Simulation summary

TaWO4 (Cm); HSE06+D3(BJ); theoretical electronic band gap: 0.00 eV
Zn2Cr3O8(100) slab (C2/m), 9.5 Å thin film; hybrid DFT (HSE06); theoretical electronic band gap: 2.15 eV